DFT results

formula; symmetry; functional; result
FrLuO2; P63/mmc; DFT-HSE06; "calculated smallest direct band-gap energy Eg,dir 4.23 eV; calculated Eg^SOC 3.74 eV; calculated minimum vertical band gap in the presence of SOC 4.19 eV"
Ba3GdS6Sc; R-3c; r2SCAN+rVV10; calculated smallest direct band-gap energy Eg,dir 2.29 eV
BaGaSb; P3m1; DFT-HSE06; "calculated smallest direct band-gap energy Eg,dir 0.86 eV; calculated Eg^SOC 0.29 eV; calculated minimum vertical band gap in the presence of SOC 0.71 eV"
OsRuSiTi; F-43m; DFT-HSE06; "calculated smallest direct band-gap energy Eg,dir 1.58 eV; calculated Eg^SOC 0.67 eV; calculated minimum vertical band gap in the presence of SOC 1.53 eV"
Ba2NO3U; Immm; DFT-HSE06; calculated smallest direct band-gap energy Eg,dir 3.18 eV
Cl8HgK2Re; P2/m; r2SCAN+rVV10; "calculated smallest direct band-gap energy Eg,dir 1.78 eV; calculated Eg^SOC 1.61 eV"
BaGeMnS4; Fdd2; DFT-HSE06; calculated smallest direct band-gap energy Eg,dir 3.19 eV
Mn3O4; I41/a; DFT-HSE06; calculated smallest direct band-gap energy Eg,dir 2.99 eV